unsupported (010) nanosheet comprising 2 cationic layers of antipolar Pbca-Hf₀.₅Zr₀.₅O₂, Miller indices referred to a 10.0 × 5.2 × 5.1 Å cell, alternating Hf and Zr planes, clean surface by r2SCAN on r2SCAN+rVV10 geometries (remark: not checked against measurements) => polymorph energy of the bulk from which the slab was cut, measured from the monoclinic (P21/c) bulk 40.9 meV per cation